Compound	Symmetry	System	Functional	Density of states N(E) averaged over approximately EF ± 0.4 eV [states/eV per atom]
BaIrGe	P213	Ba-site Ca, 1 in every 8 substituted	DFT-LDA	0.557